DFT results

r2SCAN molecular dynamics predicts that the recoil ejection of SiF from the surface of F-covered Si(111) with one F adsorbed on each first-layer Si atom (recoil: 7.628 eV to whole SiF, direction: outward normal, Si-Si bonds to surface: 3, depth of group's Si below highest atom: 1.61 Å, cell: 1.15 nm², temperature: 0 K, one trajectory) has a largest displacement in the slab (as the SiF comes clear) of 0.46 Å.